DFT results

Crystal  Space group  System  Theory  Remark  Result
RbAlBrCl5  P1  -  r2SCAN meta-GGA  -  mean clamped-ion dielectric constant 2.426; isotropically averaged refractive index n(λ → ∞) 1.558
cadmium diarsenide  I4$_1$22  -0.8% uniaxial strain along [001]  HSE06 hybrid DFT  -  calculated minimum vertical band gap 1.533 eV; E$_{strain}$ 0.319 meV/atom; uniaxial stress (tension positive) -0.521 GPa
cesium selenide  Fm$\bar{3}$m  -  PET-OMat-S (machine-learned potential)  -  mean atomic volume 52 Å3/atom
niobium telluride Nb$_3$Te$_2$  I4/mmm  -2% biaxial strain in the (001) plane  HSE06+D3(BJ)  -  lowest ω$_{opt}$(Γ) (< 0 if imaginary) 63.56 cm⁻¹
At3 Cd1  C2  -  DFT-LDA  -  mean atomic volume 42 Å3/atom
As2 Ga3 In1 P2  Cm  -  PET-OMAD-S (machine-learned potential)  -  ΔE$_f$ -0.3 eV atom⁻¹
tin selenide Sn$_2$Se  Cmcm  at 2 GPa  MS-PBEl  -  near-Fermi-level density of states (DOS, window half-width ≈ 0.2 eV) 0.058 states/eV per atom
gold silver chloride AuAgCl$_6$  R$\bar{3}$  -1.5% biaxial strain in the (0001) plane  HSE06 hybrid DFT  -  mean atomic volume 25 Å3/atom
Ca1 Ge4 O9  C2  +0.5% biaxial strain in the (010) plane  HSE06 hybrid DFT  -  calculated minimum vertical band gap 5.151 eV
PtRh$_3$ intermetallic  P4/mmm  -  r2SCAN meta-GGA  -  near-Fermi-level density of states (DOS, window half-width ≈ 0.2 eV) 1.299 states/eV per atom; average electron speed at the Fermi level 4.269 10⁵ m/s; isotropically averaged Drude plasma energy 8.277 eV; Drude ħω_p (ab-plane component) 8.555 eV; unscreened plasma frequency along c 7.691 eV; direction-averaged ρλ 4.149 10⁻¹⁶ Ω m²
Ba$_2$SrSc intermetallic  P4mm  -  optB88-vdW  without LO-TO splitting  highest phonon wavenumber at q = 0 (without LO–TO splitting) 148 cm⁻¹
ScTiInAl intermetallic  I4/mmm  -  PBEsol+DMFT  -  maximum PM-phase persistent d-shell moment 0.847 μB; largest instantaneous d-shell magnetic moment 1.791 μB; quasiparticle mass renormalisation 1.843
Ga4PAsSb2  I-4  -  GGA-PBEsol  -  m$_h$* (harmonic average over directions) 0.079 mₑ; G$_H$ 38.58 GPa; Hill-averaged Young's modulus 96.07 GPa; C11 99.38 GPa; C12 44.27 GPa
monoclinic Ga2S3  Cc  -  GGA-PBEsol  -  lowest ω$_{opt}$(Γ) (< 0 if imaginary) 67.86 cm⁻¹
cesium iodide CsI$_2$  C2/m  -  HSE06 hybrid DFT  -  calculated electronic band gap 2.3 eV
Pb4 S1 Sr2 Te5  C2/m  -  r2SCAN meta-GGA  -  mean atomic volume 34 Å3/atom
Mo2 S4 Te2 W1  Cm  +1% uniaxial strain along [010]  AK13  -  calculated minimum vertical band gap 1.287 eV
Cd$_2$Cu intermetallic  I4/mmm  -  r2SCAN meta-GGA  -  mean atomic volume 17 Å3/atom
cesium gold bromide Cs$_3$AuBr$_2$  Immm  -  r2SCAN meta-GGA  -  mean atomic volume 49 Å3/atom
cesium potassium selenide CsKSe  P4$_2$/mmc  -  GGA-PBEsol  -  m$_h$* (harmonic average over directions) 1.722 mₑ; G$_H$ 5.05 GPa; Hill-averaged Young's modulus 13.66 GPa; C11 23.18 GPa; C12 13.41 GPa
Hf3 S2 Se3 Te1  P3m1  -1.6% biaxial strain in the (0001) plane  rVV10  without LO-TO splitting  highest phonon wavenumber at q = 0 (without LO–TO splitting) 297 cm⁻¹
Re$_2$CoZn intermetallic  P4mm  on the lattice of Mn2CoZn  PBEsol+DMFT  -  calculated electronic band gap 0.0 eV
cadmium selenide  R3m  -1% uniaxial strain along [1-100]  PET-MAD-S 1.6 (machine-learned potential)  without LO-TO splitting  highest phonon wavenumber at q = 0 (without LO–TO splitting) 199 cm⁻¹
TiPd$_2$ intermetallic  I4/mmm  -  EAM (force field)  doubtful: it relaxed to a cell whose proportions differ from the given one's by over 8%; without LO-TO splitting  highest phonon wavenumber at q = 0 (without LO–TO splitting) 232 cm⁻¹
ordered Mo$_{0.5}$W$_{1.5}$Nb  P4/mmm  -  r2SCAN meta-GGA  -  near-Fermi-level density of states (DOS, window half-width ≈ 0.4 eV) 0.487 states/eV per atom; highest Γ-point phonon frequency of the simulation cell 263.2 cm⁻¹
Be2 Cd6 Se5 Te3  P3m1  -  HSE06 hybrid DFT  -  electron effective mass 0.13 mₑ
Ag1 As1 F4  P4/mmm  -  GGA-PBEsol  doubtful  m$_h$* (harmonic average over directions) 6.087 mₑ
As3 In6 N1 P2  P3m1  -  PET-OMAD-S (machine-learned potential)  -  bulk modulus B$_0$ 63 GPa
vanadium tin antimonide V$_6$SnSb  Pm$\bar{3}$  -  GGA-PBEsol  -  bulk modulus B$_0$ 184 GPa
HfZrPtSe6  Cm  -  TASK  -  m$_h$* (harmonic average over directions) 0.497 mₑ
TiNb5W2Al4  I4mm  +2.4% shear strain between [110] and [001]  r2SCAN meta-GGA  -  calculated electronic band gap 0.0 eV
Al2 Se4 Te1  I4/m  +2% biaxial strain in the (001) plane  DFT-LDA  -  E$_{strain}$ 2.590 meV/atom; mean in-plane stress (negative in compression) 0.902 GPa